Simulation summary

[PBE] tetragonal Zr₂SrBaO₆ (I4̄2m): formation energy = -3.29 eV/atom
[MACE-MPA-0 (machine-learned potential)] rhombohedral Ag₇CuO₄ (R3̄m), point defect Agᵢ×, 24-atom supercell, referenced to the pure elements: formation energy = 1.07 eV
[LDA] NbWS4 (P-6m2), Ta substituting for Nb, 1 in 4: density of states within about 0.4 eV of the Fermi level = 0.357 states/eV per atom
[PBE] TiTaAl4 (Amm2): density of states within about 0.2 eV of the Fermi level = 0.426 states/eV per atom